{"formula": "hexagonal Sc₆IrAs₂", "sg": "P-62m, hexagonal", "xc": "r2SCAN", "states at the Fermi level per eV per atom of its element (Sc 3d)": 0.61, "states at the Fermi level per eV per atom of its element (Ir 5d)": 0.19, "states at the Fermi level per eV per atom of its element (As 4s)": 0.006, "states at the Fermi level per eV per atom of its element (As 4p)": 0.050}